Calculated properties

crystal  case  method  remark  stable defect charge at EF − EV = 0, with EV that of Si [e]  most stable charge state for a Fermi level at the Si conduction-band edge [e]
interstitial H near the Si(110)/SiO₂ interface  d = 7.5 Å into Si from interface 2, 2-fold Si coordination for q = +1, 1-fold for q = -1  HISS  one site in one model; shallow levels aren't counted  1  -1